At the RPBE level, GaAlO3 (R32) shows an electron band mass of 0.29 mₑ.

At the LDA level, CsKH6SnO6 (R3, #146) shows an electron band mass of 0.41 mₑ.

At the rev-vdW-DF2 level, Ge3Sn2SiN8 (Pm, #6) shows an electron band mass of 0.22 mₑ.

According to PBEsol, SnSi3O8 (P2, #3) has an electron band mass of 0.36 mₑ.

According to PBEsol, B3P2Sb (I-4m2, #119) (remark: doubtful) has an electron band mass of 0.33 mₑ.

According to SCAN, SnSiO4 (Pc, #7) has an electron band mass of 0.59 mₑ.

At the non-SCC DFTB+LJ (tight binding) level, an isolated sheet of r-BN (R3m, #160) (4 monolayers) shows an electron band mass of 0.54 mₑ.

According to SCAN, Sn3Zr2HfN8 (C2/m, #12) has an electron band mass of 0.17 mₑ.

At the PBEsol level, SrNa2GeS4 (I-42m, #121) shows an electron band mass of 0.51 mₑ.

According to GLLB-SC, SnSiS2Se2 (C2, #5) (remark: doubtful) has an electron band mass of 0.75 mₑ.

According to PBE+D3(BJ), SnSSe (Cm, #8) has an electron band mass of 0.32 mₑ.

At the PBEsol level, ZnMg4O5 (C2/m, #12) shows an electron band mass of 0.32 mₑ.

According to PBEsol, PbSn2O4 (P4_2/mbc, #135) (remark: doubtful: the gap is so narrow that the bands may be inverted) has an electron band mass of 0.23 mₑ.

At the PBE level, Al6As5P (P31m, #157) (remark: doubtful) shows an electron band mass of 0.20 mₑ.

At the r2SCAN level, In2AlGaO6 (R3) shows an electron band mass of 0.25 mₑ.

According to PBEsol, Pb2SO5 (C2/m) has an electron band mass of 0.58 mₑ.